Crystal; Symmetry; System; Method; Remark; Result
CsCl-type LaIn; Pm-3m; r2SCAN structure; PBEsol + Boltzmann transport with a constant mean free path; "not checked against measurements; the lattice has imaginary phonons at 295 K in one or more functionals"; "Δρ_⊥/ρ_0 (orbital, averaged over three axes, Bλ = 100 T·nm) 1.1 %; Δρ_⊥/ρ_0 (orbital, averaged over three axes, Bλ = 1000 T·nm) 36 %; longitudinal orbital MR ratio [ρ(B) − ρ(0)]/ρ(0) at Bℓ = 100 T nm, three-axis mean 0.35 %; longitudinal orbital MR ratio [ρ(B) − ρ(0)]/ρ(0) at Bℓ = 1000 T nm, three-axis mean 8.6 %"
polar o-phase ZrO2 with Ce replacing 12.5% of the cations plane by plane, in adjacent cation planes normal to its b axis; -; zero stress, Zr28Ce4O64 supercell, single domain, axis 1 ∥ long axis, axis 3 ∥ P (fluorite reference); LDA; not checked against measurements; "stiffness matrix element C11 373 GPa; stiffness matrix element C22 393 GPa; stiffness matrix element C33 388 GPa; stiffness matrix element C23 146 GPa; stiffness matrix element C13 141 GPa; stiffness matrix element C12 159 GPa"
gas-phase dissociative ionization e⁻ + ZnMe(CF3) → ZnMe⁺ + CF3 + 2 e⁻; -; -; PBE0-D3(BJ)//ωB97X-D3(BJ); not checked against measurements; 0 K thermochemical limit for the reaction 10.33 eV
gallium phosphide; P6_3mc; 1/3[2-1-10](0001) slip, shuffle-type slip plane; LDA on r2SCAN geometries; not checked against measurements; unstable stacking fault energy γ_usf with in-plane relaxation also allowed 1364 mJ/m²